First-principles data

| Crystal | Symmetry | Case | Method | Remark | Highest optical phonon frequency at Γ [cm-1] |
|---|---|---|---|---|---|
| Zn2InGa3O8 | R-3m | - | r²SCAN | without LO-TO splitting | 675 |
| Heusler TaCo$_2$Al | - | - | HSE | without LO-TO splitting | 317 |
| Hg3 Pb1 S2 Te2 | R3m | - | PET-MAD-S 1.6 (machine-learned potential) | without LO-TO splitting | 235 |
| Be1 Cd1 P4 Sn2 | I-4 | - | PET-OMAD-S (machine-learned potential) | without LO-TO splitting | 541 |
| Ce2Rh | R-3m | - | GGA-PBEsol | without LO-TO splitting | 143 |
| Ca2PtAuP2 | P-6m2 | - | r²SCAN | without LO-TO splitting | 306 |
| CuAuCdGeTe4 | I-4 | on the lattice of CuAuCdSiTe4 | PET-OMAD-S (machine-learned potential) | without LO-TO splitting | 219 |
| Co1 Ni4 Ru3 | P4/mmm | - | MACE-MPA-0 (machine-learned potential) | without LO-TO splitting | 232 |
| Al1 S1 | P6$_3$/mmc | - | HSE06+D3 | without LO-TO splitting | 510 |
| Al3 Ru1 Ta2 | P6$_3$/mmc | - | MACE-MPA-0 (machine-learned potential) | without LO-TO splitting | 438 |
| Cd4 S3 Se1 Te2 Zn2 | C2 | under biaxial strain of -3% in the (001) plane | r²SCAN | without LO-TO splitting | 296 |
| WC-type ZrTe | - | (10-10) plane strained biaxially by +2.4%, remaining dimensions unchanged | LDA | without LO-TO splitting | 196 |
| LiNbOsSi | F-43m | - | N12 | without LO-TO splitting | 470 |
| Hf1 S4 Se2 Sn2 | Cm | - | r2SCAN+D3(BJ) | without LO-TO splitting | 329 |
| B6 Sc2 W1 | P6/mmm | - | GGA-PBEsol | without LO-TO splitting | 877 |
| HfV2C | Cmmm | - | MACE-MPA-0 (machine-learned potential) | without LO-TO splitting | 525 |